Formula & Symmetry & System & experimental value & Functional & Remark & Result \\
\hline
NbCu2Zn3(110) surface & P4/mmm, no. 123 & film 4.0 angstroms in thickness & - & DFT (r2SCAN) & - & specific surface energy 1.6 J m⁻² \\
CaMnRuSi2 & I-4m2, no. 119 & - & - & hybrid DFT (HSE06) & - & N(E) within ~0.2 eV of E_F 0.300 states/eV per atom; spin polarization P close to the Fermi level -14.82 %; largest local magnetic moment (spin contribution) 3.689 Bohr magnetons \\
Hf3Zr3Nb2N8 & C2/m & neutral Nb vacancy, 48-atom cell, from the pure elements & - & MACE-MPA-0 (machine-learned potential) & - & defect formation enthalpy ΔH_f 1.1 eV \\
2H-WTe2 & P63/mmc & Al substituting for W, 1 in 8 & - & rVV10 & doubtful: the moment doesn't fit the electron count, so bands are partly filled on this k-mesh & total spin moment per cell 0.694 Bohr magnetons; largest local magnetic moment (spin contribution) 0.127 Bohr magnetons \\
TaSi2 & P3_212, no. 153 & Fe incorporated on the Ta sublattice (Fe_Ta), substituted fraction x = 1/9 & - & hybrid DFT (HSE06) & doubtful: it includes the strain energy of another functional's geometry & ΔE_sub 3.3 eV \\
ZnSe & P4_2/mnm, no. 136 & Sb incorporated on the Se sublattice (Sb_Se), substituted fraction x = 1/16 & ZnSe (F-43m): band gap 2.7 eV (p-type) & r2SCAN+SOC & - & computed widest gap in the density of states around E_F 1.394 eV; computed HOMO-LUMO gap 0.000 eV \\
CsAlC2O6 & R-3 & neutral Al interstitial, 40-atom cell, from the pure elements & - & hybrid DFT (HSE06) & - & defect formation enthalpy ΔH_f 3.1 eV \\
YAgSSe & P2_1, no. 4 & - & - & MS0 & - & V/N 23 Å³/atom \\